DFT results

[HSE06+D3(BJ)] vacant O site near the amorphous HfO₂/monolayer WSe₂ interface, d = 3.5 Å from interface 2 into a-HfO₂, local coordination 4 × Hf (remark: one site in one model; a metastable level; not converged with the cell's size; this method missed its lab check; includes rebonding): vertical level above valence band of monolayer WSe2 (charge 0 to +1) = 0.55 eV, E_rel (q: 0 → +1, after the vertical transition) = 1.11 eV, configuration-coordinate difference ΔQ between the +1 and 0 charge states = 5.3 amu^½ Å